| formula | space group | system | functional | remark | surface energy [J m⁻²] |
|---|---|---|---|---|---|
| monoclinic Ni2PtCo3 | C2/m, No. 12 | (110) slab, 9.7 Å slab | HSE06 | doubtful: it includes the strain energy of another functional's geometry | 1.9 |
| triclinic LaO2 | P-1, No. 2 | (010) slab, 12.7 Å slab | r2SCAN | - | 0.7 |
| cubic FeNaFr2Cl6 | Fm-3m, No. 225 | (110) slab, 11.0 Å slab | HSE06 | - | 0.2 |
| hexagonal In3PdRu2Sc3 | P-62m, No. 189 | (10-10) slab, 6.6 Å slab | PBEsol | - | 1.6 |